[PBE] In5P4As (space group #119): lattice constant a = 4.249 Å, lattice constant c = 29.98 Å
[PBEsol] tetragonal BaNi2As2 (101) surface (space group #139), thickness t = 11.6 Å: density of states within about 0.2 eV of the Fermi level = 0.697 states/eV per atom
[r²SCAN] Fe2Co3Ni3 (space group #115): density of states within about 0.4 eV of the Fermi level = 0.638 states/eV per atom, spin polarisation near the Fermi level = -60.22 %, largest spin moment on one atom = 2.967 μB
[PBE] thortveitite-type In2Ge2O7 (space group C2/m): mean distance from Ge to its 4 nearest neighbours = 1.771 Å
[revPBE+D3(BJ)] In3GaSe2S2 (space group P3m1), neutral In interstitial, 32-atom cell: calculated widest gap near the Fermi level = 0.686 eV, calculated gap between filled and empty levels = 0.000 eV
[PBEsol] TaNbP2 (space group Pc), (010) surface, 4.7 Å film: mean distance to the nearest neighbour = 2.481 Å, distance between the film's outermost nuclei = 3.791 Å, shortest distance between two atoms = 2.442 Å
[PBE] PtAs2 (11-20) surface (space group #164), thickness t = 9.0 Å: density of states within about 0.2 eV of the Fermi level = 0.587 states/eV per atom
[PBEsol] rock-salt PbSe (001) surface (space group #225), thickness t = 15.3 Å: electron affinity = 3.86 eV [measured: PbSe (Fm-3m): electron affinity 4.2 eV]
[r²SCAN] wurtzite MgSe (space group P63mc), (11-20) surface, 4.2 Å film (remark: doubtful: it includes the strain energy of another functional's geometry): surface energy = 0.46 J/m2
[PBEsol] β-Y2Si2O7: calculated widest gap near the Fermi level = 4.826 eV, calculated gap between filled and empty levels = 4.826 eV
[PBEsol] FeRu3, (0001) film, about 8 Å thick, with Pd for the outermost Fe (remark: doubtful): magnetic moment = 0.03 μB/atom
[PBEsol] Ba2ZrPbO6 (space group #87) (remark: doubtful): hole mass (harmonic mean over directions) = 2.681 m_e, shear modulus (Hill average) = 43.93 GPa, Young's modulus (Hill average) = 119.2 GPa, Poisson's ratio (Hill average) = 0.357, longitudinal speed of sound in a polycrystal = 5.166 km/s, transverse speed of sound in a polycrystal = 2.437 km/s
[r²SCAN] Ga2BiSe4 (space group #126), aluminum replacing gallium (AlGa) (site 1 of 2), 1 out of 8: substitution energy = -0.80 eV
[PBE+D3(BJ)] In2AlP3 (010) surface (space group #44), thickness t = 12.2 Å: calculated band gap = 1.34 eV
[PBEsol] SnSiC2 (space group #156): lattice constant a = 3.324 Å, lattice constant c = 16.38 Å
[revPBE] Na2LiN3O6 (010) surface (space group #44), thickness t = 10.3 Å: ionization potential = 4.93 eV
[MACE-MPA-0+D3(BJ) (machine-learned potential)] Na3SbO3 (space group #217), nitrogen replacing oxygen (NO), 1 out of 12: substitution energy = 4.94 eV
[PBE] Na3PSe4 (100) surface (space group #114), thickness t = 7.4 Å: ionization potential = 5.62 eV
[PBEsol] In3AsSb2 (space group #164): density of states within about 0.2 eV of the Fermi level = 0.548 states/eV per atom
[PBEsol] Ti (space group Fm-3m), (111) surface, 9.5 Å film: work function = 4.59 eV [measured: Ti (P63/mmc): work function 4.3 eV (typical literature value)]
[r²SCAN] AgPd2AuSn2 (10-10) surface (space group #164), thickness t = 8.0 Å (remark: doubtful: the cells may differ in a second way, such as a distortion that only some of them made, so their differences needn't come from the stated change): density of states within about 0.2 eV of the Fermi level = 0.279 states/eV per atom
[PBEsol] Zr3TiTe4P2, freestanding sheet: work function = 5.07 eV
[PBE] SnGe2Se2Te (space group #156): elastic constant C33 = 34.87 GPa, elastic constant C44 = 23.53 GPa, Poisson's ratio (Hill average) = 0.235, longitudinal speed of sound in a polycrystal = 3.295 km/s, transverse speed of sound in a polycrystal = 1.940 km/s, elastic Debye temperature = 214.4 K
[PBE+D3(BJ)] MoReS3Se (space group #156), arsenic replacing selenium (AsSe), 1 out of 4 (remark: doubtful: the cells may differ in a second way, such as a distortion that only some of them made, so their differences needn't come from the stated change): substitution energy = -0.37 eV
[PBE] WMo2Si6 (010) surface (space group #71), thickness t = 7.8 Å: work function = 4.57 eV
[PBE] GaN, (110)-oriented film, approximately 10 Å thick, with In on the outermost Ga sites: ionization potential = 4.54 eV
[LDA] HfTiS4 (space group #10), freestanding sheet, 2 layers thick: electron affinity = 5.93 eV
[PBE] YScInN3 (space group #107): hole mass (harmonic mean over directions) = 0.378 m_e, shear modulus (Hill average) = 101.3 GPa, Young's modulus (Hill average) = 251.9 GPa, elastic constant C11 = 327.1 GPa, elastic constant C12 = 63.24 GPa
[PBE+D3(BJ)] RbGeCl3 (100) surface (space group #11), thickness t = 5.5 Å: electron affinity = 2.24 eV
[LDA] α-cristobalite SiO2 (space group P41212), Sb substituting for Si, 12.5% Sb: calculated widest gap near the Fermi level = 3.378 eV, calculated gap between filled and empty levels = 0.433 eV [measured: undoped SiO2 (amorphous, fused silica): band gap 9.0 eV (298 K)]
[PBE] Cs2FCl (space group #127): calculated band gap = 4.96 eV
[PBE] ZrTiN2 (space group #123), phosphorus replacing nitrogen (PN) (next to 2 Ti and 4 Zr), 1 out of 16: substitution energy = 3.84 eV